Calculated properties

[PET-OMAD-S (machine-learned potential)] CuMg2Pd [P4/mmm, No. 123]: bulk modulus B = 84 GPa